Simulation summary

[r²SCAN] SrZn2Sn2 (100) [P21/m, No. 11], 14.0 Å film: γ_surf = 0.6 J/m²
[r²SCAN] Sr5Ag2In [Fmmm]: cell parameter a = 12.17 Å, b = 12.17 Å, c lattice constant = 15.89 Å
[r2SCAN+SOC] CuSnSb (110) [F-43m, No. 216], 6.9 Å film: WF = 4.3 eV
[rev-vdW-DF2] Ba2Bi2O2Te3 [C2/m], neutral Te interstitial, 27-atom cell: calculated widest band gap in the vicinity of the Fermi level = 0.553 eV, calculated ε(lowest unoccupied) − ε(highest occupied) = 0.553 eV
[r2SCAN-L] L12 trinickel silicide: density of states within about 0.4 eV of the Fermi energy = 0.637 states/eV per atom
[HSE06] ordered Cd0.5Hg0.5S0.5Se0.5 (100) [Pmn21, No. 31], 4.2 Å film: IP = 6.3 eV
[r²SCAN] Sc4WRu5 (101) [P4/mmm, No. 123], 12.3 Å film: average nearest-neighbor distance ⟨d_NN⟩ = 2.623 Å, z_max − z_min of the slab's atomic positions = 11.58 Å, minimum distance between any two atoms = 2.383 Å
[PBEsol] NiAg3Al [Cm]: calculated band gap = 0.0 eV
[HSE06] Nb4NiAs [P4/mcc, No. 124], neutral As monovacancy (VAs), 24-atom cell: density of states within about 0.4 eV of the Fermi energy = 0.736 states/eV per atom
[LDA] Nb3V4Sn2 (11-20) [P-3m1, No. 164], 6.7 Å film: WF = 4.2 eV
[HSE06] IrCuB [Fdd2, No. 43], neutral Ir-on-B antisite defect (IrB), 24-atom cell, from the pure elements (remark: doubtful: it includes the strain energy of another functional's geometry): ΔE_f = 5.5 eV
[GFN1-xTB (tight binding)] TaW3S3Se5 [Cm, No. 8], neutral Se monovacancy (VSe) (site 1 of 5), 24-atom cell: density of states within about 0.4 eV of the Fermi energy = 0.279 states/eV per atom
[HSE06] La4Cu4O4SSe3 [P4mm, No. 99], neutral interstitial S (S_{i}), 32-atom cell: largest host-atom relaxation distance = 1.042 Å
[HSE06] β-bismuth ferrite (remark: not the ground state; doubtful): calculated band gap = 1.7 eV
[r²SCAN] Ti3C2N [Immm], (010) surface, 4.3 Å film: WF = 3.3 eV
[r2SCAN+rVV10] TaVO5 [Pnma, No. 62], vanadium-site Pd (Pd_{V}), 1 in 4 (remark: doubtful: the moment doesn't fit the electron count, so bands are partly filled on this k-mesh): total spin moment m_s of the cell = 1.5 μ_B, largest atomic spin magnetic moment = 0.506 μ_B
[BLYP] PtNiSb4 [P2/m, No. 10], neutral Ni monovacancy (VNi), 24-atom cell: density of states within about 0.4 eV of the Fermi energy = 0.435 states/eV per atom
[r2SCAN+D4+SOC] Rb3K2CuP2 [R-3m, No. 166]: average volume per atom = 30 Å3/atom
[PBEsol] Rb2PdH2 (110) [I4/mmm, No. 139], 9.0 Å film: IP = 3.2 eV
[HSE06] Zr2VCu3 [R-3m, No. 166]: magnetization M = 0.2 Bohr magnetons per atom
[r²SCAN] Zr3GaN [Cmcm, No. 63]: average volume per atom = 17 Å3/atom
[PET-OMAD-S (machine-learned potential)] NbCu2Al [P4/mmm, No. 123]: average volume per atom = 14 Å3/atom
[PBEsol] Ag3In (100) [Pmmn, No. 59], 9.4 Å film: γ_surf = 0.9 J/m²
[HISS] OsBiSe (010) [P21/c, No. 14], 12.8 Å film: electron affinity χ = 4.4 eV